First-principles data

DFT (LDA) gives BiInS3 in Cmc21 a formation energy of -0.53 eV/atom.
SevenNet-l3i5 (machine-learned potential) gives SrZrTeO₆ in No. 149 a formation energy of -2.32 eV/atom.